First-principles data

## wurtzite AlN(0001) film sandwiched between two Pt(111) electrodes under short-circuit boundary conditions, 8 cation planes thick, fcc Pt strained to fit the film, abrupt single-domain model, with 1/3 N removed and 1/3 O added for each outermost cation at its top interface
RPBE on r2SCAN+rVV10 geometries results
remark: not checked against measurements; an electrode reconstructed
ferroelectric modulation of the two-interface mean electron barrier (P↑ minus P↓): -0.33 eV
energy difference between the two polarisation directions (upward minus downward): 0.36 J m-2

## ferroelectric o-phase (Pca21) HfO2 (001) layer between two grounded Ti-terminated TiN (111) contacts, 8 cation planes thick, rock-salt TiN strained to fit the film, abrupt single-domain model, polarization counted from cubic fluorite, with 1 O removed for each outermost cation at its top interface
PBEsol on r2SCAN+rVV10 geometries results
remark: not checked against measurements; electrons in the film probably pin an interface's barrier
ferroelectric modulation of the two-interface mean electron barrier (P↑ minus P↓): -0.54 eV

## short-circuited Pt(111)/Hf0.5Zr0.5O2(111)/Pt(111) capacitor with the film in the ferroelectric Pca2_1 phase, 6 cation planes thick, ordered alloy, fcc Pt strained to fit the film, abrupt single-domain model, polarization counted from cubic fluorite, with 1/2 N added for each outermost cation at its top interface
PBEsol on r2SCAN+rVV10 geometries results
remark: not checked against measurements; an electrode reconstructed
ferroelectric modulation of the two-interface mean electron barrier (P↑ minus P↓): -0.35 eV
energy difference between the two polarisation directions (upward minus downward): -0.02 J m-2

## short-circuited Ru(0001)/HfO2(111)/Ru(0001) capacitor with a polar Pca2_1 film, 6 cation planes thick, hcp Ru strained to fit the film, abrupt single-domain model, polarization counted from cubic fluorite, with 1 O added for each outermost cation at its top interface
TASK on r2SCAN+rVV10 geometries results
remark: not checked against measurements
ferroelectric modulation of the two-interface mean electron barrier (P↑ minus P↓): -0.08 eV

## ferroelectric o-phase (Pca21) Hf0.5Zr0.5O2 (001) layer between two grounded Ti-terminated TiN (111) contacts, 8 cation planes thick, ordered alloy, rock-salt TiN strained to fit the film, abrupt single-domain model, polarization counted from cubic fluorite, with Nb in place of the metal of the electrode's first plane at its top interface
RPBE on r2SCAN+rVV10 geometries results
remark: not checked against measurements
ferroelectric modulation of the two-interface mean electron barrier (P↑ minus P↓): 0.67 eV
energy difference between the two polarisation directions (upward minus downward): -0.51 J m-2

## wurtzite Al0.67Sc0.33N(0001) film sandwiched between two Mo(110) electrodes under short-circuit boundary conditions, 8 cation planes thick, ordered alloy with zigzag chains of the rarer cation, bcc Mo strained to fit the film, abrupt single-domain model, with Ru in place of the metal of the electrode's first plane at its top interface
RPBE on r2SCAN+rVV10 geometries results
remark: not checked against measurements; an electrode reconstructed
ferroelectric modulation of the two-interface mean electron barrier (P↑ minus P↓): -0.25 eV
energy difference between the two polarisation directions (upward minus downward): -0.74 J m-2

## a shorted capacitor of wurtzite Al0.67Sc0.33N (0001) between W(110) electrodes, 8 cation planes thick, ordered alloy with zigzag chains of the rarer cation, bcc W strained to fit the film, abrupt single-domain model, with 1 N added for each outermost cation at its top interface
PBEsol on r2SCAN+rVV10 geometries results
remark: not checked against measurements; an electrode reconstructed
ferroelectric modulation of the two-interface mean electron barrier (P↑ minus P↓): -0.31 eV
energy difference between the two polarisation directions (upward minus downward): -2.43 J m-2

## ferroelectric o-phase (Pca21) Hf0.5Zr0.5O2 (001) layer between two grounded O-terminated RuO2 (100) contacts, 8 cation planes thick, ordered alloy, rutile RuO2 strained to fit the film, abrupt single-domain model, polarization counted from cubic fluorite, with 1/2 N added for each outermost cation at its top interface
LDA on r2SCAN+rVV10 geometries results
remark: not checked against measurements; sensitive to spin
ferroelectric modulation of the two-interface mean electron barrier (P↑ minus P↓): 0.73 eV

## ferroelectric o-phase (Pca21) Hf0.5Zr0.5O2 (001) layer between two grounded Ta-terminated TaN (111) contacts, 8 cation planes thick, ordered alloy, rock-salt TaN strained to fit the film, abrupt single-domain model, polarization counted from cubic fluorite, with 1/2 N added for each outermost cation at its top interface
RPBE on r2SCAN+rVV10 geometries results
remark: not checked against measurements; an electrode reconstructed
ferroelectric modulation of the two-interface mean electron barrier (P↑ minus P↓): -0.39 eV
energy difference between the two polarisation directions (upward minus downward): 0.54 J m-2

## a shorted capacitor of polar (Pca21) HfO2 (001) between Mo(110) electrodes, 8 cation planes thick, bcc Mo strained to fit the film, abrupt single-domain model, polarization counted from cubic fluorite, with 1/2 O added and 1/2 H added for each outermost cation at its top interface
RPBE on r2SCAN+rVV10 geometries results
remark: not checked against measurements
ferroelectric modulation of the two-interface mean electron barrier (P↑ minus P↓): -0.33 eV
energy difference between the two polarisation directions (upward minus downward): 0.12 J m-2

## short-circuited Mo(110)/ZrO2(001)/Mo(110) capacitor with a polar Pca2_1 film, 8 cation planes thick, bcc Mo strained to fit the film, abrupt single-domain model, polarization counted from cubic fluorite, with 1/2 O added for each outermost cation at its top interface
RPBE on r2SCAN+rVV10 geometries results
remark: not checked against measurements
ferroelectric modulation of the two-interface mean electron barrier (P↑ minus P↓): 0.03 eV
energy difference between the two polarisation directions (upward minus downward): -0.10 J m-2

## short-circuited Ru(0001)/ZrO2(111)/Ru(0001) capacitor with a polar Pca2_1 film, 6 cation planes thick, hcp Ru strained to fit the film, abrupt single-domain model, polarization counted from cubic fluorite, with 1/2 O removed and 1/2 N added for each outermost cation at its top interface
RPBE on r2SCAN+rVV10 geometries results
remark: not checked against measurements
ferroelectric modulation of the two-interface mean electron barrier (P↑ minus P↓): -0.16 eV
energy difference between the two polarisation directions (upward minus downward): -0.21 J m-2